Calculated properties

r2SCAN+rVV10 and r2SCAN predicts that monoclinic ordered MgSnAs0.5P1.5 in #5 has a main Raman peak position of 209 cm⁻¹, a percentage of the total Raman spectral area in the strongest line of 14, a Raman scattering efficiency of the most intense mode of 890 ×10⁻⁹ per cm per sr, a differential Raman cross section per unit volume summed over all lines of 6400 ×10⁻⁹ per cm per sr and a mean ε∞ of 8.45.

r2SCAN predicts that monoclinic YScO2Te in #11 has a main Raman peak position of 93 cm⁻¹, a percentage of the total Raman spectral area in the strongest line of 16, a Raman scattering efficiency of the most intense mode of 200 ×10⁻⁹ per cm per sr, a differential Raman cross section per unit volume summed over all lines of 1200 ×10⁻⁹ per cm per sr and a mean ε∞ of 6.24.

r2SCAN+rVV10 and r2SCAN predicts that MoTeS in R3m has a main Raman peak position of 236 cm⁻¹, a percentage of the total Raman spectral area in the strongest line of 82, a Raman scattering efficiency of the most intense mode of 12000 ×10⁻⁹ per cm per sr, a differential Raman cross section per unit volume summed over all lines of 15000 ×10⁻⁹ per cm per sr and a mean ε∞ of 14.72.

r2SCAN+rVV10 and r2SCAN gives trigonal dysprosium aluminum chloride (DyAl3Cl12) in #151 a main Raman peak position of 349 cm⁻¹, a percentage of the total Raman spectral area in the strongest line of 16, a Raman scattering efficiency of the most intense mode of 34 ×10⁻⁹ per cm per sr, a differential Raman cross section per unit volume summed over all lines of 210 ×10⁻⁹ per cm per sr and a mean ε∞ of 2.49.

r2SCAN predicts that rhombohedral scandium molybdenum oxide (Sc6MoO12) in #148 has a main Raman peak position of 804 cm⁻¹, a percentage of the total Raman spectral area in the strongest line of 39, a Raman scattering efficiency of the most intense mode of 720 ×10⁻⁹ per cm per sr, a differential Raman cross section per unit volume summed over all lines of 1900 ×10⁻⁹ per cm per sr and a mean ε∞ of 5.12.

r2SCAN+rVV10 and r2SCAN predicts that tetragonal copper indium diselenide in #121 has a main Raman peak position of 162 cm⁻¹, a percentage of the total Raman spectral area in the strongest line of 57, a Raman scattering efficiency of the most intense mode of 4400 ×10⁻⁹ per cm per sr, a differential Raman cross section per unit volume summed over all lines of 7600 ×10⁻⁹ per cm per sr and a mean ε∞ of 6.94. Experimentally, CuInSe2 (I-42d) has an electronic permittivity of 8.1 (high frequency).

r2SCAN predicts that rhombohedral ZnGaPS in #160 has a main Raman peak position of 361 cm⁻¹, a percentage of the total Raman spectral area in the strongest line of 33, a Raman scattering efficiency of the most intense mode of 170 ×10⁻⁹ per cm per sr, a differential Raman cross section per unit volume summed over all lines of 510 ×10⁻⁹ per cm per sr and a mean ε∞ of 7.25.

r2SCAN gives orthorhombic magnesium chromium nitride (Mg3CrN4) in #31 a main Raman peak position of 875 cm⁻¹, a percentage of the total Raman spectral area in the strongest line of 36, a Raman scattering efficiency of the most intense mode of 460 ×10⁻⁹ per cm per sr, a differential Raman cross section per unit volume summed over all lines of 1300 ×10⁻⁹ per cm per sr and a mean ε∞ of 5.43.

r2SCAN gives trigonal yttrium silver sulfide (YAgS2) in #156 a main Raman peak position of 53 cm⁻¹, a percentage of the total Raman spectral area in the strongest line of 68, a Raman scattering efficiency of the most intense mode of 2300 ×10⁻⁹ per cm per sr, a differential Raman cross section per unit volume summed over all lines of 3300 ×10⁻⁹ per cm per sr and a mean ε∞ of 6.20.

r2SCAN gives monoclinic calcium zinc fluoride (CaZn3F8) in #8 a main Raman peak position of 97 cm⁻¹, a percentage of the total Raman spectral area in the strongest line of 20, a Raman scattering efficiency of the most intense mode of 5.5 ×10⁻⁹ per cm per sr, a differential Raman cross section per unit volume summed over all lines of 27 ×10⁻⁹ per cm per sr and a mean ε∞ of 2.24.

r2SCAN gives L21 Rh2CuSn a main Raman peak position of 171 cm⁻¹.

r2SCAN+rVV10 and r2SCAN predicts that W3MoSe6S2 in P3m1 has a main Raman peak position of 255 cm⁻¹, a percentage of the total Raman spectral area in the strongest line of 40, a Raman scattering efficiency of the most intense mode of 1900 ×10⁻⁹ per cm per sr, a differential Raman cross section per unit volume summed over all lines of 4800 ×10⁻⁹ per cm per sr and a mean ε∞ of 11.80.